Computed values

Be$_2$CeNPt$_2$(101) surface (I4/mmm) / PBEsol / vacuum work function 3.37 eV
C$_4$HfZr$_4$(310) surface (I4/m) / r2SCAN / vacuum work function 3.39 eV
Fe$_5$Sn(01$\bar{1}$1) surface (P$\bar{3}$m1) / r2SCAN / vacuum work function 3.99 eV
GaHf$_4$Ni(102) surface (P4/mcc), non-spin-polarized / PBEsol / vacuum work function 3.73 eV